{"formula": "monoclinic Cl₄Gd₂O", "sg": "P2₁/m", "xc": "r2SCAN+rVV10", "density [g/cm³]": 5.28, "energy above competing phases [meV/atom]": 51, "cohesive energy [eV/atom]": 5.35}
{"formula": "orthorhombic P₃Rb₂", "sg": "Fmmm", "xc": "r2SCAN", "density [g/cm³]": 2.72, "energy above competing phases [meV/atom]": -50, "cohesive energy [eV/atom]": 2.90}
{"formula": "monoclinic ClIrTe", "sg": "C2/m", "xc": "r2SCAN+D4", "density [g/cm³]": 8.23, "energy above competing phases [meV/atom]": 53}
{"formula": "triclinic H₃I₄NP₂", "sg": "P1", "xc": "r2SCAN+D4", "density [g/cm³]": 3.56}
{"formula": "orthorhombic CuGa₂YZr₂", "sg": "Cmcm", "xc": "r2SCAN", "density [g/cm³]": 6.51, "energy above competing phases [meV/atom]": 44, "cohesive energy [eV/atom]": 4.70, "states at Fermi level [per eV per atom]": 0.75}
{"formula": "triclinic C₃I₃O₃Os", "sg": "P-1", "xc": "r2SCAN+D3", "density [g/cm³]": 4.41}
{"formula": "hexagonal Ge₂LiMn₃Y₃", "sg": "P-62m", "xc": "r2SCAN", "density [g/cm³]": 5.29, "cohesive energy [eV/atom]": 3.97, "states at Fermi level [per eV per atom]": 0.338}
{"formula": "Lu2VW2Si4", "sg": "P21/c", "xc": "PBE", "density [g/cm³]": 10.09, "cohesive energy [eV/atom]": 6.02, "states at Fermi level [per eV per atom]": 0.49}
{"formula": "orthorhombic C₂Cr₂V", "sg": "Cmcm", "xc": "r2SCAN", "density [g/cm³]": 6.18, "energy above competing phases [meV/atom]": 78, "states at Fermi level [per eV per atom]": 0.60}
{"formula": "CsPrCdTe3", "sg": "Cmcm", "xc": "r2SCAN", "density [g/cm³]": 5.28, "energy above competing phases [meV/atom]": -17, "expt.": "density = 5.515 g/cm³ (orthorhombic, calculated from X-ray cell)"}
{"formula": "CoSe", "sg": "I4/m", "xc": "PBEsol", "density [g/cm³]": 7.43, "states at Fermi level [per eV per atom]": 0.80, "expt.": "CoSe (phase not stated): density = 7.65 g/cm³ (hexagonal)"}
{"formula": "monoclinic cesium dimolybdate", "sg": "C2/c", "xc": "r2SCAN+U", "density [g/cm³]": 3.91, "energy above competing phases [meV/atom]": 19}